DFT results

With r²SCAN, we obtain for ScPd8Te2 (space group Immm) a Sc 3d orbital occupancy per atom of 1.6, a DOS-weighted average of E − EF over occupied Sc 3d states of -2.81 eV, a Pd 4d orbital occupancy per atom of 9.3, a DOS-weighted average of E − EF over occupied Pd 4d states of -2.96 eV, a Te 5s orbital occupancy per atom of 1.7 and a DOS-weighted average of E − EF over occupied Te 5s states of -12.77 eV.

With r2SCAN+rVV10, we obtain for rhombohedral potassium bismuth zirconium sulfide (K₃Bi₃ZrS₈) (space group R3̄m, No. 166) a K 3p orbital occupancy per atom of 6.0, an occupied K 3p band center relative to the valence band maximum of -13.12 eV, a Bi 6s orbital occupancy per atom of 2.0, an occupied Bi 6s band center relative to the valence band maximum of -9.60 eV, a Bi 6p orbital occupancy per atom of 2.1 and a Zr 4d orbital occupancy per atom of 2.5.

With r2SCAN+U, we obtain for SrTiF5 (space group C2/c) a Ti 3d orbital occupancy per atom of 1.9, an occupied Ti 3d band center relative to the valence band maximum of -3.38 eV, a F 2p orbital occupancy per atom of 5.7 and an occupied F 2p band center relative to the valence band maximum of -5.38 eV.

With r²SCAN, we obtain for MgAgAs-type LuNiSb a Sb 5s orbital occupancy per atom of 1.4, an occupied Sb 5s band center relative to the valence band maximum of -10.28 eV, a Sb 5p orbital occupancy per atom of 3.7 and an occupied Sb 5p band center relative to the valence band maximum of -3.62 eV.

With r²SCAN, we obtain for Nb12Sn3Te (space group Pmmm) a Te 5s orbital occupancy per atom of 1.5, a DOS-weighted average of E − EF over occupied Te 5s states of -13.24 eV, a Te 5p orbital occupancy per atom of 3.9 and a DOS-weighted average of E − EF over occupied Te 5p states of -5.44 eV.

With r2SCAN+rVV10, we obtain for orthorhombic SrB₂Se₆ (space group Cmce, No. 64) a B 2p orbital occupancy per atom of 2.3, a Se 4p orbital occupancy per atom of 4.3 and an occupied Se 4p band center relative to the valence band maximum of -3.09 eV.

Calculations on NiRh3 (space group I4/mmm) with r²SCAN yield a Ni 3d orbital occupancy per atom of 8.7, a DOS-weighted average of E − EF over occupied Ni 3d states of -2.16 eV, a Rh 4d orbital occupancy per atom of 8.2 and a DOS-weighted average of E − EF over occupied Rh 4d states of -3.09 eV.

With r²SCAN, we obtain for tetragonal Ni₂PtAu intermetallic (space group P4/mmm, No. 123) a Ni 3d orbital occupancy per atom of 8.8, a DOS-weighted average of E − EF over occupied Ni 3d states of -1.76 eV, a Pt 5d orbital occupancy per atom of 9.0, a DOS-weighted average of E − EF over occupied Pt 5d states of -3.79 eV, an Au 5d orbital occupancy per atom of 9.7 and a DOS-weighted average of E − EF over occupied Au 5d states of -4.88 eV.

With r2SCAN+U, we obtain for monoclinic cesium strontium neptunium oxide (CsSrNp₂O₇) (space group C2/m, No. 12) an O 2p orbital occupancy per atom of 4.6 and an occupied O 2p band center relative to the valence band maximum of -3.03 eV.

Calculations on Ra2LaTaO6 (space group C2/m) with r²SCAN yield a La 5d orbital occupancy per atom of 1.3, an occupied La 5d band center relative to the valence band maximum of -2.22 eV, a La 4f orbital occupancy per atom of 0.3, an occupied La 4f band center relative to the valence band maximum of -1.16 eV, a Ta 5d orbital occupancy per atom of 2.4 and an occupied Ta 5d band center relative to the valence band maximum of -2.93 eV.

With r2SCAN+rVV10, we obtain for monoclinic thallium indium bromide (TlIn₂Br₃) (space group P2₁/m, No. 11) a Br 4p orbital occupancy per atom of 5.3 and an occupied Br 4p band center relative to the valence band maximum of -2.68 eV.

With r²SCAN, we obtain for NpHO (space group R-3m) a H 1s orbital occupancy per atom of 1.1 and an occupied H 1s band center relative to the valence band maximum of -4.07 eV.

With r²SCAN, we obtain for rhombohedral PaTi₆Sn₄ intermetallic (space group R3̄m, No. 166) a Sn 5s orbital occupancy per atom of 1.3, a DOS-weighted average of E − EF over occupied Sn 5s states of -7.87 eV, a Sn 5p orbital occupancy per atom of 3.0 and a DOS-weighted average of E − EF over occupied Sn 5p states of -2.75 eV.

Calculations on LaPd2SnAs (space group P4/nmm) with r²SCAN yield a La 5d orbital occupancy per atom of 2.0, a DOS-weighted average of E − EF over occupied La 5d states of -2.46 eV, a La 4f orbital occupancy per atom of 0.2, a DOS-weighted average of E − EF over occupied La 4f states of -1.82 eV, a Pd 4d orbital occupancy per atom of 9.3 and a DOS-weighted average of E − EF over occupied Pd 4d states of -3.38 eV.

With r²SCAN, we obtain for tetragonal FeRh₄ZnGa₂ intermetallic (space group P4/mmm, No. 123) a Fe 3d orbital occupancy per atom of 6.4, a DOS-weighted average of E − EF over occupied Fe 3d states of -3.96 eV, a Rh 4d orbital occupancy per atom of 8.5, a DOS-weighted average of E − EF over occupied Rh 4d states of -2.78 eV, a Zn 3d orbital occupancy per atom of 10 and a DOS-weighted average of E − EF over occupied Zn 3d states of -7.30 eV.

Calculations on FeNi5Ir2 (space group Pbam) with r²SCAN yield a Fe 3d orbital occupancy per atom of 6.5, a DOS-weighted average of E − EF over occupied Fe 3d states of -3.45 eV, a Ni 3d orbital occupancy per atom of 8.7, a DOS-weighted average of E − EF over occupied Ni 3d states of -2.29 eV, an Ir 5d orbital occupancy per atom of 8.1 and a DOS-weighted average of E − EF over occupied Ir 5d states of -3.29 eV.